| Crystal | System | Theory | Remark | Minimum vacancy–oxygen separation after structural relaxation [angstrom] | Minimum vacancy–hafnium separation after structural relaxation [angstrom] |
|---|---|---|---|---|---|
| a shorted capacitor of polar (Pca21) HfO2 (111) between Ru(0001) electrodes | 6 cation planes thick, hcp Ru strained to fit the film, abrupt single-domain model, polarization counted from cubic fluorite, polarized from bottom to top, with one O vacancy just under cation plane 6 from the bottom (by its place in the cubic fluorite), on a site that is threefold in the bulk, one per 45 Å², neutral cell | r²SCAN+rVV10 | not checked against measurements | 2.08 | 2.14 |